NbMo3W2CN5 (Pm, #6) | r²SCAN+SOC (remark: doubtful: it includes the strain energy of another functional's geometry) | NbW5CN5–NbMo5CN5 mixing energy (Pm endmembers as reference) -12.97 meV atom⁻¹